DFT results

1. gas-phase ion-pair formation e⁻ + HfMe3 → HfMe2⁺ + CH3⁻ + e⁻: B2GP-PLYP-D3(BJ)//ωB97X-D3(BJ) (remark: not checked against measurements) thermochemical threshold Eth(0 K) 9.43 eV
2. reaction C3F3(g) + e⁻ → CFCCF⁻(g) + F(g), parent molecule: trifluoropropargyl radical: PBE0-D3(BJ)//ωB97X-D3(BJ) (remark: not checked against measurements) thermochemical threshold Eth(0 K) 3.14 eV
3. the gas-phase dissociative ionization e⁻ + CuCl(vtms) → Cu(vtms) + Cl⁺ + 2 e⁻, vtms: vinyltrimethylsilane: PBE0-D3(BJ)//ωB97X-D3(BJ) (remark: not checked against measurements) thermochemical threshold Eth(0 K) 18.07 eV
4. gas-phase dissociative ionization e⁻ + RuEt(CO)2 → Ru(CO)2⁺ + C2H5 + 2 e⁻: B2GP-PLYP-D3(BJ)//ωB97X-D3(BJ) (remark: not checked against measurements) thermochemical threshold Eth(0 K) 10.20 eV